Computed values

PBEsol run on AgCuAs2S2 (Pmn21), (100) surface, 7.6 Å film finished: surface energy = 0.43 J/m2
PET-OMat-S (machine-learned potential) run on Ta-Ni compound TaNi₂ (I4/mmm), (0 0 1) facet, 11.7 Å slab finished: surface energy = 2.40 J/m2
PBEsol run on SrCaSi (Pnma), (010) surface, 7.3 Å film finished: surface energy = 0.84 J/m2
PBEsol run on Ta4N5 (I4/m), (001) surface, 4.3 Å film finished: surface energy = 1.57 J/m2
CHGNet 0.3.0+D3(BJ) (machine-learned potential) run on AlTaO4 (P2/c), (001) surface, 7.3 Å film finished: surface energy = 1.50 J/m2
PET-MAD-S 1.6 (machine-learned potential) run on MgZn4S4Se (R3m), (11-20) surface, 3.9 Å film finished: surface energy = 0.43 J/m2
r²SCAN+rVV10 run on CaGa₂C₂ (calcium gallium carbide) (P2/m), (1 1 0) facet, 5.1 Å slab (remark: doubtful: it includes the strain energy of another functional's geometry) finished: surface energy = 0.45 J/m2
PBEsol run on ordered Ge₀.₅Si₀.₅O₂(1 1 0) surface (I4₁md), 6.5 Å slab finished: surface energy = 1.13 J/m2